When Sn2Au2La (space group P2_1/m) is calculated with r2SCAN meta-GGA, the real part of the relative permittivity at 633 nm is 0.63 and the absorptive part ε2 of the complex permittivity for 633 nm light is 22.
When Bi3AlHf2 (space group P-4m2) is calculated with r2SCAN meta-GGA, the real part of the relative permittivity at 633 nm is 13 and the absorptive part ε2 of the complex permittivity for 633 nm light is 17.